[PBEsol] CoCu2 (space group I4/mmm), (001) surface, 16.5 Å film: magnetic moment = 0.56 μB per atom
[LDA] FeNiB (space group Fmmm), (110) surface, 7.1 Å film: magnetic moment = 0.63 μB per atom
[PBEsol] tetragonal intermetallic Ru₂Fe₄CoNi₅ (space group No. 107): magnetic moment = 1.22 μB per atom
[PBE+D3(BJ)] Li2ReCl6 (space group R-3), sheet, 1 layer: magnetic moment = 0.33 μB per atom
[PBE] B2 CoFe (space group Pm-3m), (110) surface, 12.1 Å film: magnetic moment = 2.25 μB per atom
[PBEsol] CrSn2 (space group P6222), (0001) surface, 12.4 Å film: magnetic moment = 0.97 μB per atom
[PBEsol] SrIrO3 (space group Cmcm): magnetic moment = 0.07 μB per atom
[PBE] HfVO4 (space group P21/c): magnetic moment = 0.17 μB per atom
[r2SCAN] monoclinic intermetallic CoPd (space group No. 12): magnetic moment = 1.16 μB per atom; vs lab value: CoPd (Fm-3m): saturation moment per atom 1.16 μB (extrapolated to 0 K and infinite field, magnetic induction)
[PBE] L12 Pt₃Ni (space group No. 221), (111) face, d_slab = 6.7 Å (remark: not the ground state): magnetic moment = 0.44 μB per atom
[PBEsol] tetragonal intermetallic Mn₂Fe₄CoNi (space group No. 99): magnetic moment = 1.93 μB per atom
[PBE] intermetallic FePt, thin film exposing the (110) face, thickness t ≈ 8 Å: magnetic moment = 1.69 μB per atom